Task: estimate the r2SCAN result for an ordered alloy with Y substituting for 1 of 6 Al atoms in aluminum nitride (AlN) (P6_3mc, #186) (WZ structure, P31m Al5YN6 cell, charge state q = 0, tension ∥ [0001], other σij = 0).
Answer: lateral strain normal to both the tensile axis and [2-1-10] at 14.3% elongation -2.1 %, lateral strain normal to both the tensile axis and [2-1-10] at 15% elongation -2.2 %, lateral strain normal to both the tensile axis and [2-1-10] at 15.6% elongation -2.2 % and lateral strain normal to both the tensile axis and [2-1-10] at 16.2% elongation -2.2 %

Task: estimate the r2SCAN result for Rh (Fm-3m, #225) (tensile axis [100], superimposed isotropic tension held at 2 GPa, remaining stresses relaxed, with the hydrostatically expanded crystal as the stress and strain reference) (remark: run without spin, though a magnetic state lies lower at the highest stress; past the first instability in r2SCAN).
Answer: transverse strain ε_[010] under an applied tensile strain of 27.5% -5.8 %, transverse strain ε_[010] under an applied tensile strain of 30% -6.2 %, transverse strain ε_[010] under an applied tensile strain of 32.5% -6.5 % and transverse strain ε_[010] under an applied tensile strain of 35% -6.7 %

Task: estimate the r2SCAN result for WSi2 (I4/mmm) (C11b structure, under a constant hydrostatic pressure of 8 GPa, in tension along [001], other stresses relaxed, stress and strain counted from the hydrostatic state).
Answer: transverse strain ε_[100] under an applied tensile strain of 1% -0.2 %, transverse strain ε_[100] under an applied tensile strain of 2.5% -0.5 %, transverse strain ε_[100] under an applied tensile strain of 5% -0.9 % and transverse strain ε_[100] under an applied tensile strain of 7.5% -1.4 %

Task: estimate the r2SCAN result for C (Fd-3m) (in compression along [111], other stresses relaxed).
Answer: strain perpendicular to both the compression axis and [1-10] at 29% axial shortening 9.0 % and strain perpendicular to both the compression axis and [1-10] at 30% axial shortening 11.7 %

Q: What does r2SCAN give for an ordered alloy with Cd substituting for 1 of 8 Ga atoms in gallium arsenide (GaAs) (F-43m, #216) (neutral Ga7CdAs8 supercell, space group F-43m, uniaxial tension along [111], all other stress components relaxed)?
A: The lateral strain normal to both the tensile axis and [1-10] at 15% elongation is -2.3 %, the lateral strain normal to both the tensile axis and [1-10] at 16.2% elongation is -2.3 % and the lateral strain normal to both the tensile axis and [1-10] at 17.5% elongation is -2.4 %.

Q: What does r2SCAN give for lithium niobium oxide (LiNbO3) (R3c, #161) (LiNbO3-type crystal, [10-1-1] tensile test, cell otherwise free to relax)?
A: The transverse strain ε_[-12-10] under an applied tensile strain of 1% is -0.3 %, the transverse strain ε_[-12-10] under an applied tensile strain of 2.5% is -0.7 %, the transverse strain ε_[-12-10] under an applied tensile strain of 5% is -1.3 %, the transverse strain ε_[-12-10] under an applied tensile strain of 7.5% is -1.7 %, the transverse strain ε_[-12-10] under an applied tensile strain of 8.8% is -1.8 % and the transverse strain ε_[-12-10] under an applied tensile strain of 10% is -1.8 %.

Task: estimate the r2SCAN result for Si3N4 (P6_3/m, #176) (isostructural with β-Si3N4, [10-10] tensile strain under uniaxial stress conditions).
Answer: transverse strain ε_[0001] under an applied tensile strain of 22.5% -0.9 %

Q: What does r2SCAN give for RuAl (Pm-3m) (under a constant hydrostatic pressure of 8 GPa, in tension along [111], other stresses relaxed, stress and strain counted from the hydrostatic state) (remark: run without spin, though a magnetic state lies lower at the highest stress; past the first instability in r2SCAN)?
A: The lateral strain normal to both the tensile axis and [1-10] at 30% elongation is -7.5 %.

Q: What does r2SCAN give for Mo (Im-3m, #229) (stretched along [111] with all other stress components relaxed to a constant 8 GPa hydrostatic pressure, stress and strain in excess of their hydrostatic values)?
A: The lateral strain normal to both the tensile axis and [1-10] at 1% elongation is -0.3 %, the lateral strain normal to both the tensile axis and [1-10] at 2.5% elongation is -0.8 %, the lateral strain normal to both the tensile axis and [1-10] at 5% elongation is -1.6 %, the lateral strain normal to both the tensile axis and [1-10] at 7.5% elongation is -2.3 %, the lateral strain normal to both the tensile axis and [1-10] at 10% elongation is -3.0 % and the lateral strain normal to both the tensile axis and [1-10] at 12.5% elongation is -3.7 %.

Q: What does r2SCAN give for tantalum nitride (TaN) (P-6m2, #187) (structure type WC, [0001] tensile test at a constant 8 GPa confining pressure, otherwise relaxed, stress and strain zeroed after hydrostatic loading) (remark: past the first instability in r2SCAN)?
A: The transverse strain ε_[2-1-10] under an applied tensile strain of 17.5% is -2.0 %, the transverse strain ε_[2-1-10] under an applied tensile strain of 20% is -2.1 %, the transverse strain ε_[2-1-10] under an applied tensile strain of 22.5% is -2.2 %, the transverse strain ε_[2-1-10] under an applied tensile strain of 25% is -2.2 %, the transverse strain ε_[2-1-10] under an applied tensile strain of 27.5% is -2.3 % and the transverse strain ε_[2-1-10] under an applied tensile strain of 30% is -2.3 %.

Task: estimate the r2SCAN result for HfO2 (P21/c) (baddeleyite structure, axes a < b < c, β = 100°, in tension along [001], other stresses relaxed).
Answer: transverse strain ε_[010] under an applied tensile strain of 1% -0.4 %, transverse strain ε_[010] under an applied tensile strain of 2.5% -1.0 %, transverse strain ε_[010] under an applied tensile strain of 5% -1.9 %, transverse strain ε_[010] under an applied tensile strain of 6.2% -2.3 %, transverse strain ε_[010] under an applied tensile strain of 7.2% -2.6 % and transverse strain ε_[010] under an applied tensile strain of 7.5% -2.7 %

Task: estimate the r2SCAN result for SiC (F-43m) (in tension along [100], other stresses relaxed).
Answer: transverse strain ε_[010] under an applied tensile strain of 30% -1.5 %, transverse strain ε_[010] under an applied tensile strain of 32.5% -1.3 %, transverse strain ε_[010] under an applied tensile strain of 35% -1.2 %, transverse strain ε_[010] under an applied tensile strain of 37.5% -1.0 % and transverse strain ε_[010] under an applied tensile strain of 40% -1.4 %

Q: What does r2SCAN give for gallium nitride (GaN) (P6_3mc, #186) (wurtzite, uniaxial tension along [2-1-10], all other stress components relaxed)?
A: The transverse strain ε_[0001] under an applied tensile strain of 15% is -2.6 %, the transverse strain ε_[0001] under an applied tensile strain of 17.5% is -3.1 %, the transverse strain ε_[0001] under an applied tensile strain of 20% is -3.6 %, the transverse strain ε_[0001] under an applied tensile strain of 22.5% is -4.1 %, the transverse strain ε_[0001] under an applied tensile strain of 25% is -4.6 % and the transverse strain ε_[0001] under an applied tensile strain of 26.4% is -5.0 %.